DFT results

We ran r2SCAN+rVV10 on C$_{12}$H$_{10}$N$_{2}$ (No. 7) and found that its electron mass (at 5° from a) is 0.63 m_e, its electron mass (along b) is 3.1 m_e and its electron mass (at 5° from the normal to the ab plane) is 6.2 m_e.
We ran r2SCAN+U on CsBaCrO$_{4}$ (No. 11) and found that its electron mass (along b) is 3.5 m_e, its electron mass (at 5° from [10−1]) is 5.9 m_e and its electron mass (at 9° from [101]) is 8.4 m_e.
When Ra2LaTaO6 (C2/m) is calculated with r²SCAN, the electron mass (along b) is 0.54 m_e, the electron mass (at 3° from c) is 0.55 m_e and the electron mass (at 3° from the normal to the bc plane) is 1.9 m_e.
We ran r²SCAN on Tutton salt Rb$_{2}$Mg(SO$_{4}$)$_{2}$·6H$_{2}$O and found that its electron mass (at 2° from c) is 0.51 m_e, its electron mass (at 2° from the normal to the bc plane) is 0.52 m_e and its electron mass (along b) is 0.54 m_e.
We ran r²SCAN on Na$_{4}$Y$_{3}$AsS$_{8}$ (No. 166) and found that its electron mass (in the ab plane) is 0.37 m_e and its electron mass (along c) is 0.64 m_e.
We ran r2SCAN+rVV10 on C$_{15}$H$_{9}$Br$_{3}$N$_{2}$O$_{4}$S (No. 2) and found that its electron mass (at 3° from a) is 3.3 m_e and its electron mass (at 7° from c) is 42 m_e.
We ran r²SCAN on K$_{3}$Sc$_{2}$InO$_{6}$ (No. 12) and found that its electron mass (at 2° from a) is 0.46 m_e, its electron mass (along b) is 0.47 m_e and its electron mass (at 2° from the normal to the ab plane) is 0.65 m_e.
When K$_{4}$V$_{2}$S$_{7}$ (No. 12) is calculated with r2SCAN+rVV10, the electron mass (at 25° from the normal to the ab plane) is 1.5 m_e, the electron mass (along b) is 3.8 m_e and the electron mass (at 5° from [10−1]) is 11 m_e.
We ran r2SCAN+rVV10 on Cd$_{3}$Mn$_{2}$Te$_{5}$ (No. 119) and found that its electron mass (in the ab plane) is 0.24 m_e and its electron mass (along c) is 0.36 m_e.
We ran r2SCAN+rVV10 on C$_{6}$H$_{13}$O$_{3}$P (No. 11) and found that its electron mass (along b) is 0.59 m_e, its electron mass (at 5° from c) is 0.77 m_e and its electron mass (at 5° from the normal to the bc plane) is 2.0 m_e.
When K$_{2}$PdP$_{2}$S$_{6}$ (No. 62) is calculated with r2SCAN+rVV10, the electron mass (along a) is 2.7 m_e, the electron mass (along b) is 3.0 m_e and the electron mass (along c) is 6.9 m_e.
When Rb4OIBr (Cmcm, no. 63) is calculated with r2SCAN+rVV10, the electron mass (along a) is 0.37 m_e, the electron mass (along c) is 0.37 m_e and the electron mass (along b) is 0.43 m_e.